According to rSCAN, Ti2TaMoSi4 (Pmm2) has a mean density of states in a window of roughly ±0.2 eV centred on EF of 0.467 states/eV per atom.
According to rVV10, ordered HfSe1.5Te0.5 (P3m1) (uniaxially strained by -2.25% along [1-100], zero transverse strain) has a mean density of states in a window of roughly ±0.2 eV centred on EF of 0.207 states/eV per atom, a strain energy per atom of 4.211 meV/atom and a longitudinal stress in uniaxial tension (+) or compression (−) of -2.130 GPa.
According to LDA (VWN), VNi2Si2 (I4/mmm) has a mean density of states in a window of roughly ±0.2 eV centred on EF of 0.737 states/eV per atom, a spin polarisation in the vicinity of the Fermi level of -2.42 % and a largest local magnetic moment (spin contribution) of 0.528 μB.
According to DFT-HSE06, Ga3AsBi2 (I-4m2) (on the lattice of Ga3AsSb2) has a mean density of states in a window of roughly ±0.2 eV centred on EF of 0.009 states/eV per atom.
At the TM level, Sn2PbSi (P-6m2) (remark: doubtful: the cell isn't fully relaxed) shows a mean density of states in a window of roughly ±0.2 eV centred on EF of 0.231 states/eV per atom.
At the DFT-PBEsol level, WCo (P4/mmm) shows a mean density of states in a window of roughly ±0.2 eV centred on EF of 0.619 states/eV per atom, a mean Fermi speed of 5.152 10⁵ m/s, a Voigt–Reuss–Hill shear modulus of 135.6 GPa, a VRH-averaged elastic modulus E of 355.0 GPa, a c11 of 611.2 GPa and a c12 of 130.9 GPa.
At the r²SCAN+SOC level, NbTa2Ge2Si4 (C222) shows a mean density of states in a window of roughly ±0.2 eV centred on EF of 0.340 states/eV per atom.
At the DFT-PBEsol level, Mo4W3Al (Pmmm) (lattice fixed to that of Ta4W3Al) shows a mean density of states in a window of roughly ±0.2 eV centred on EF of 0.827 states/eV per atom.